Computed values

Within r²SCAN + one-dimensional multiphonon theory with HSE06 coupling, a Mg–B defect pair (Mg_Si–B_C) in 4H-carborundum (on the quasi-cubic site of C and the quasi-cubic site of Si, net spin 1 μB at charge -2 and 0 μB at charge -3) (remark: the pair isn't bound at some charges; one charge would lose its carrier to a band; such values missed their lab check badly, and real capture can be far faster) is found to have an electron capture cross section by direct multiphonon emission at 300 K for the defect in charge state -2 of 9.5e-22 cm². Within ωB97X-D3(BJ), the gas-phase reaction Mo(MeCp)(CO)(NO) + Si(OH)3(Si(OH)3) → Mo(Si(OH)3)2(MeCp)(CO)(NO) (second reactant: a molecular model of an oxygen vacancy, which is an Si-Si bond; surface modeled: silica) is found to have a Hirshfeld charge of Mo in the first reactant of 0.43 e, a second-reactant Si-Si bond length for the bond that reacts of 2.32 Å, a MBO of the reacting Si–Si bond in reactant 2 of 0.88 and a Hirshfeld charge of the reacting Si atom in the second reactant of 0.42 e. Within ωB97M-V with measured sublimation enthalpies, the reaction Ru(acac)2(CO)2(g) + 2 SiH4(g) → Ru(s) + 2 SiH3OC(CH3)(CHC(CH3)(O))(g) + CHCOH(g) + 1/2 O2(g) (acac: acetylacetonate) (remark: this method missed its lab check) is found to have a reaction enthalpy at 298 K of 3.25 eV. Rh on Zn's site in MgZn3Se4 (P-43m) (an ordered alloy) was studied in DD-RSH-CAM, where its lower end of the stable charge-state range equals -1 e. The removal of one surface atom as Ag(g) on initially bare Ag(111), after adsorbing 13.9 F per nm² (0.86 nm² cell) was studied in RPBE//r²SCAN+rVV10 (remark: not checked against measurements; a rebuilt layer, which a real surface needn't reach; an upper bound), where its minimum removal energy over the sites sampled, any ligands coming from the surface equals 2.05 eV. orthorhombic Pca2_1 HfO₂ with Al and Y on 3.12% and 3.12% of the cation sites and compensating V_O on 1.56% of the O sites (zero stress, one Hf₃₀AlYO₆₃ SQS supercell, coherent switching path through the t-phase) was studied in DFT (LDA) (remark: the same calculation in r2SCAN+rVV10 missed its lab check; the tetragonal structure is distorted; real films switch at far lower fields), where its ideal coercive field from the steepest point of the switching energy profile, forward equals 19.0 MV/cm and its intrinsic coercive field from max. dE/dP along the path, backward switching equals 16.2 MV/cm. An O atom (neighbours Zn at 1.97 Å (which has 4 O), Zn at 2.01 Å (4 O), Zn at 2.02 Å (3 O), Zn at 2.06 Å (5 O); 2.65 Å from the defect) at an O vacancy holding one H (charge -1; as H on metal; the missing O was bonded to 1 In and 3 Zn; nearest metals Zn at 1.8 Å, Zn at 2.0 Å, Zn at 2.2 Å, In at 2.7 Å and Zn at 3.0 Å) in amorphous In-Zn mixed oxide with a molar In-to-Zn ratio of 1:5 was studied in r²SCAN ΔSCF (remark: not checked against measurements; a learned potential made the glass; it may ionize in a larger cell; metals trap two of the electrons, and in HSE06 such forms are almost never as stable as charge +1; includes a lasting rearrangement of the glass; without the cell's charged background, about 0.2 eV higher per unit of positive charge), where its O 1s core-level shift (CLS) from the mean O binding energy in the pristine film equals 0.08 eV. A neutral N atom on Ge's site in Cl-terminated Ge(110) (1.36 nm² surface cell) was studied in rev-vdW-DF2//r²SCAN+rVV10 (remark: r2SCAN+rVV10 missed its lab check; includes a rearrangement of the surface; includes the strain of a crowded layer; other bonds change too; the dopant has lost some of that site's bonds), where its energy change on moving the atom from the sixth layer to the top layer equals -0.72 eV. A vacancy–P defect pair (V_Si–P_Si) in zinc-blende Si₀.₅Ge₀.₅ (ordered-alloy cell, N↑ − N↓ equivalent to 1 μB with defect charge -2 and 0 μB with defect charge -3) was studied in HISS (remark: the same atoms are lower as another defect), where its generalised configuration coordinate offset ΔQ between the -2 and -3 charge states equals 2.52 amu^½ Å and its largest atom displacement on changing charge state, -2/-3 equals 0.12 Å. Within DFT-HSE06, a Fe–Cd defect pair (Fe_Ga–Cd_Ga) in hexagonal gallium mononitride (charge 0, spin 2, about C1 symmetry, nucleus: Cd with 4 N at 2.16 to 2.24 Å, part of the defect, 3.2 Å from the atom with the most spin) is found to have a net spin within the atom's Voronoi cell of -0.011 electrons, a s-orbital spin population in the atom's PAW sphere of 0.008 electrons, a PAW-sphere p spin population of the atom of -0.006 electrons, a Nd↑ − Nd↓ in the atom's PAW sphere of -0.015 electrons and a Nf↑ − Nf↓ in the atom's PAW sphere of -0.001 electrons. A C atom (bonded to 3 H and Si; one of 6 alike) of intact adsorbed SiMe3(NHSiMe3) on clean (110) surface of GaAs (coverage = 0.74/nm2) was studied in r²SCAN ΔSCF on r²SCAN+rVV10 geometries (remark: its lab check passed, but had no case like this), where its EB(C 1s) (adsorbate-free surface E_vac = 0, calibrated to one experimental line) equals 289.66 eV. Within DFT-HSE06, a Ge–C defect pair (Ge_Ga–C_O) in monoclinic gallium sesquioxide (charge 0, spin 1/2, on the Ga site with 4 O at a mean 1.84 Å and the O site with 3 Ga at a mean 1.87 Å, about C1 symmetry, nucleus: Ge with 3 O at 1.79 to 1.81 Å and 1 C at 1.83 Å, part of the defect, 1.83 Å from the atom with the most spin) (remark: the isotropic part lacks core polarization) is found to have a ⁷³Ge principal hyperfine coupling constant of smallest magnitude of 26.9 MHz, a ⁷³Ge hyperfine principal value A2 (ordered by magnitude) of 30.7 MHz and a ⁷³Ge A-tensor eigenvalue of largest magnitude of 31.2 MHz. Be on the Mg site in ordered Mg₀.₅Zn₀.₅Se (P4̄m2, no. 115) (ordered alloy, elemental reference states for all atomic chemical potentials) was studied in r²SCAN+rVV10 with HSE06 band edges (remark: not checked against measurements), where its defect formation energy at mid-gap equals 1.24 eV and its most stable charge state with the Fermi level at midgap equals 0.00 e. Within r²SCAN+rVV10, the reaction Si-Si + NH3 → Si-NH2 + H-Si of one molecule with one Si-Si bond in glassy SiO_x at x = 1.75 (Si₄₀O₇₀ structural model) (cleaving one typical 2.31 Å bond, attacked Si center with 3 O and 1 Si ligands, leaving Si with 3 O and 1 Si, angles to the bond at the leaving atom 104°, 112° and 113°) (remark: not checked against measurements; the glass is a bond-switching model; other bonds change too) is found to have an encounter complex energy relative to the infinitely separated molecule and glass of 0.40 eV. Within TASK on r²SCAN geometries, Si-substituted GaAlAs₂ (P-4m2, 1.56% of As atoms replaced, dopant density 3.4×10²⁰ cm⁻³) (long-range-ordered alloy, regularly spaced neutral dopants, constrained to the pristine r2SCAN cell, no SO coupling) (remark: not checked against measurements) is found to have an energy shift upon doping of the lowest component of the split valence band maximum of -0.324 eV, a VBM spectral weight (lowest split component) of 11 %, a dopant-induced energy shift of the second-lowest-lying state split from the valence-band edge of 0.100 eV and a spectral weight carried by the second-lowest component of the split valence band maximum of 88 %. Within PBEsol on HSE06 geometries, a vacancy–Zr defect pair (V_Al–Zr_Al) in wurtzite aluminium nitride (P6₃mc, no. 186) (charge 0, spin 1, about Cs symmetry, nucleus: N with 3 Al at 1.87 to 1.89 Å, with the most spin, mean of 2 alike) is found to have an a_iso(¹⁴N) of 10.4 MHz, a ¹⁴N anisotropic hyperfine constant b (A∥ = a + 2b) of 16.1 MHz, an e²Qq/h (¹⁴N) of 4.70 MHz and a net spin within the atom's Voronoi cell of 0.722 electrons.